crystal	system	functional	remark	Si 2p3/2 binding energy (referenced to the vacuum level of the adsorbate-free surface, calibrated to one measured line) [eV]	XPS chemical shift of Si 2p3/2 from the substrate component [eV]
pristine p(2×2)-reconstructed Si(100) with buckled dimers	surface Si atom (bonded to 3 Si, and to C of the adsorbate; 0.2 Å below the adsorbate-free surface's top heavy atom) beside reacted AlMe3 (split into C2H6Al (on Si) and CH3 (on Si)), θ = 0.85 nm⁻²	PBEsol ΔSCF on r²SCAN+rVV10 geometries	its lab check passed, but had no case like this; other products may be lower	104.53	0.19